DFT results

r2SCAN-D4//ωB97X-D3(BJ) predicts that the gas-phase dissociative ionization e⁻ + SiCl3(dmae) → SiCl3⁺ + dmae + 2 e⁻ (dmae: 2-dimethylaminoethoxo) (remark: not checked against measurements) has a thermochemical threshold energy at 0 K of 12.49 eV.

CCSD(T)//ωB97X-D3(BJ) gives the gas-phase dissociative electron attachment e⁻ + InH(OH) → InH⁻ + OH (remark: not checked against measurements) a thermochemical threshold energy at 0 K of 2.11 eV.

B2GP-PLYP-D3(BJ)//ωB97X-D3(BJ) predicts that the gas-phase dissociative electron attachment e⁻ + IrCp2 → IrCp + Cp⁻ (remark: not checked against measurements) has a thermochemical threshold energy at 0 K of 3.04 eV.

ωB97M-V//ωB97X-D3(BJ) gives the gas-phase dissociative electron attachment e⁻ + MoO2Cl2(OMe2) → MoO2Cl(OMe2)⁻ (as loosely held pieces) + Cl (remark: not checked against measurements; a ground state's spin is unsure) a thermochemical threshold energy at 0 K of 1.77 eV.

r2SCAN-D4//ωB97X-D3(BJ) predicts that the gas-phase dissociative electron attachment e⁻ + Rh(dmae)2 → Rh(dmae) + dmae⁻ (dmae: 2-dimethylaminoethoxo) (remark: not checked against measurements; a ground state's spin is unsure) has a thermochemical threshold energy at 0 K of 3.31 eV.

r2SCAN-D4//ωB97X-D3(BJ) predicts that the electron-induced loss of a singly charged fluorine cation from gas-phase TaF3Cl2 leaving neutral TaF2Cl2 and 2 free electrons (remark: not checked against measurements) has a thermochemical threshold energy at 0 K of 23.37 eV.

r2SCAN-D4//ωB97X-D3(BJ) gives the gas-phase dissociative electron attachment e⁻ + AlCl2(NMe2) → AlCl2 + NMe2⁻ (remark: not checked against measurements) a thermochemical threshold energy at 0 K of 3.28 eV.

ωB97M-V//ωB97X-D3(BJ) predicts that electron-impact dissociative attachment of RhI3 gas forming RhI2 and I⁻ (remark: not checked against measurements; the double hybrid and the other functionals disagree; a ground state's spin is unsure) has a thermochemical threshold energy at 0 K of -1.52 eV.